{"formula": "HfZr2NbTi4Si8", "sg": "Pmm2", "xc": "r2SCAN", "remark": "doubtful: it includes the strain energy of another functional's geometry", "enthalpy of mixing ΔH_mix from the Pmm2 end members Zr3NbTi4Si8 and Hf3NbTi4Si8 [meV/atom]": 1.493}